Calculated properties

GeSb2Se2Te2 (R3m, #160) was studied in rev-vdW-DF2, where its calculated maximum gap around the Fermi energy equals 0.201 eV and its calculated ε(lowest unoccupied) − ε(highest occupied) equals 0.201 eV. A neutral Hf antisite on the Si site (Hf_Si) (site 2 of 2) in HfZrSi2O8 (I-4m2, #119) (36-atom supercell) was studied in DFT (PBE), where its calculated maximum gap around the Fermi energy equals 4.753 eV and its calculated ε(lowest unoccupied) − ε(highest occupied) equals 4.753 eV.